Compound & Space group & Theory & Remark & Result \\
\hline
Cu2HgSnTe4 & I-42m & r2SCAN + SOC & The undoped crystal's own electrons and holes change the coefficient by 10 μV/K or more up to 10²⁰ per cm³ at 300 K, up to 10²⁰ at 600 K and up to 10²⁰ at 900 K, and the second set's often at heavier doping and lower temperature too. Those values, of which some even have their sign reversed, hang on the overlap, and on giving electrons and holes the same relaxation time. r2SCAN can close a real gap. HSE06 gives these bands a gap of 0.19 eV & intrinsic carrier conc. (T = 300 K) 4.2e+19 per cm³; intrinsic carrier conc. (T = 600 K) 5.7e+19 per cm³; intrinsic carrier conc. (T = 900 K) 8.3e+19 per cm³ \\
Zn2GeSiP4 & I-4 & HSE06 + SOC & - & intrinsic carrier conc. (T = 900 K) 6.7e+14 per cm³ \\
gamma-MnP$_4$ & - & r2SCAN + SOC & The undoped crystal's own electrons and holes change the coefficient by 10 μV/K or more up to 10¹⁸ per cm³ at 600 K and up to 10¹⁹ at 900 K, and the second set's often at heavier doping and lower temperature too. Those values hang on the gap, and on giving electrons and holes the same relaxation time. r2SCAN usually makes a gap too narrow. HSE06 gives these bands a gap of 1.70 eV & intrinsic carrier conc. (T = 600 K) 3.5e+17 per cm³; intrinsic carrier conc. (T = 900 K) 8.2e+18 per cm³ \\
α-Sn & Fd$\bar{3}$m & r2SCAN + SOC & The undoped crystal's own electrons and holes change the coefficient by 10 μV/K or more up to 10¹⁹ per cm³ at 300 K, up to 10²⁰ at 600 K and up to 10²⁰ at 900 K, and the second set's often at heavier doping and lower temperature too. Those values, of which some even have their sign reversed, hang on the overlap, and on giving electrons and holes the same relaxation time. r2SCAN can close a real gap. HSE06 gives these bands no gap & intrinsic carrier conc. (T = 300 K) 2.6e+19 per cm³; intrinsic carrier conc. (T = 600 K) 3.9e+19 per cm³; intrinsic carrier conc. (T = 900 K) 5.9e+19 per cm³ \\
LiTbGe & P-62m & HSE06 hybrid DFT & - & intrinsic carrier conc. (T = 300 K) 2.5e+19 per cm³; intrinsic carrier conc. (T = 600 K) 5.2e+19 per cm³; intrinsic carrier conc. (T = 900 K) 9.4e+19 per cm³ \\
Cu$_2$ZrSe$_3$ & C2/m & HSE06 + SOC & - & intrinsic carrier conc. (T = 600 K) 3.4e+15 per cm³; intrinsic carrier conc. (T = 900 K) 2e+17 per cm³ \\
MgB2C2 & Pnnm & r2SCAN + SOC & - & intrinsic carrier conc. (T = 900 K) 8.8e+15 per cm³ \\
Rb2GeSe3 & C2/m & r2SCAN + SOC & - & intrinsic carrier conc. (T = 900 K) 3.9e+15 per cm³ \\
DyIr3B2 & P6/mmm, #191 & HSE06 hybrid DFT & - & intrinsic carrier conc. (T = 300 K) 2.1e+21 per cm³; intrinsic carrier conc. (T = 600 K) 2.2e+21 per cm³; intrinsic carrier conc. (T = 900 K) 2.3e+21 per cm³ \\
NbBr$_4$ & C2/m & HSE06 + SOC & - & intrinsic carrier conc. (T = 900 K) 2e+16 per cm³ \\
ordered W$_{0.5}$Mo$_{0.5}$Se$_{1.5}$S$_{0.5}$ & P$\bar{6}$m2 & r2SCAN + SOC & The undoped crystal's own electrons and holes change the coefficient by 10 μV/K or more up to 10¹⁸ per cm³ at 600 K and up to 10¹⁹ at 900 K, and the second set's often at heavier doping and lower temperature too. Those values, of which some even have their sign reversed, hang on the gap, and on giving electrons and holes the same relaxation time. r2SCAN usually makes a gap too narrow. HSE06 gives these bands a gap of 0.79 eV & intrinsic carrier conc. (T = 300 K) 2.5e+14 per cm³; intrinsic carrier conc. (T = 600 K) 1.8e+17 per cm³; intrinsic carrier conc. (T = 900 K) 2.2e+18 per cm³ \\
MgSnAsP & Cc & HSE06 + SOC & - & intrinsic carrier conc. (T = 900 K) 6.3e+14 per cm³ \\